First-principles data

rev-vdW-DF2 on r²SCAN+rVV10 geometries gives the reaction Si-O + HF → Si-F + H-O of one molecule with one Si-O bond in Si₄₄O₆₆ model of amorphous SiOₓ with x = 1.5 (at one 1.65 Å bond picked for a low product, with the attacked Si bonded to 2 O and 2 Si, and the leaving O to 2 Si at an angle of 153° to the bond) (remark: not checked against measurements; the glass is a bond-switching model) an energy of the molecule beside the bond before it reacts (relative to the free gas and the empty glass) of -0.35 eV.

harmonic transition-state theory on optB88-vdW//rev-vdW-DF2 gives CHNH₂* dissociation to CNH₂* + H* on the NiSi(111) surface exposing both Ni and Si (remark: the same calculation in rev-vdW-DF2 missed its lab check on barriers) a log10 of the forward rate constant in s⁻¹ (200 °C) of 1.7, a log10 of the forward rate constant in s⁻¹ (300 °C) of 3.9, a log10 of the forward rate constant in s⁻¹ (400 °C) of 5.5 and a log10 of the backward rate constant in s⁻¹ (300 °C, per site at unit coverages) of 5.7.

HSE06 on r²SCAN geometries predicts that an O atom (bonded to 3 In and 1 Ga at 1.90 to 2.23 Å) in a-InGaZnO₄ cooled at a rate of 3 × 10¹² K/s (quenched, defect-free, sample ID 1) (remark: such values missed their lab check; a learned potential made the glass; the sign means little, as η is near 1) has a quadrupole coupling C_Q of ¹⁷O of -3.11 MHz.

r2SCAN meta-GGA gives the 10 O atoms (those within 4 Å of the defect) at an O vacancy (charge 0; the missing O was bonded to 3 In; nearest metals In at 1.5 Å, In at 2.1 Å, In at 2.5 Å, Zn at 2.8 Å and Zn at 3.3 Å) in amorphous In-Ga-Zn-O (In:Ga:Zn = 4:2:3) (remark: not checked against measurements; a learned potential made the glass) a mean initial-state O 1s binding-energy shift (relative to the same atoms without the defect) of 0.04 eV.

ωB97M-V//ωB97X-D3(BJ) gives the reactant complex of the gas-phase abstraction Ir(EtCp)(cod) + H → Ir(cyclo[CH2CH2CHCHCH2CHCHCH])(EtCp) + H2 (doublet; cod: 1,5-cyclooctadiene) (remark: not checked against measurements) an enthalpy at 298 K relative to the separated reactants of 0.9 kJ/mol.

r²SCAN on HSE06 geometries gives a carbon–germanium defect pair (Cᵢ–Ge_Si) in elemental silicon (Q = +1, S = 1/2, point group ~Cs) (remark: sensitive to the k-mesh) a net spin on all the C atoms of 0.53 electrons, a net spin on all the Ge atoms of 0.00 electrons and a net spin on all the Si atoms of 0.47 electrons.

r2SCAN meta-GGA gives In at the fcc Cu Σ9 (221)[11̄0] symmetric tilt GB (segregation site: most compressed Cu, boundary area per solute atom = 0.77 nm²) (remark: this method missed its lab check) a segregation energy from a substitutional site in bulk Cu (negative if bound) of 0.11 eV.

r2SCAN meta-GGA predicts that an excess hydrogen atom in a-Mo₂C (most stable site in one supercell, with Mo atoms at 1.81, 1.88 and 2.00 Å) (remark: a learned potential made the glass) has a vibrational frequency of H in the fixed host (lowest of three modes) of 627 cm⁻¹, a vibrational frequency of H in the fixed host (middle of three modes) of 1174 cm⁻¹ and a vibrational frequency of H in the fixed host (highest of three modes) of 1565 cm⁻¹.